Simulation summary

Formula	Space group	Functional	Volume per atom [Å3/atom]
ordered LiBr0.75Cl0.25	Pm-3m	r2SCAN meta-GGA	19.7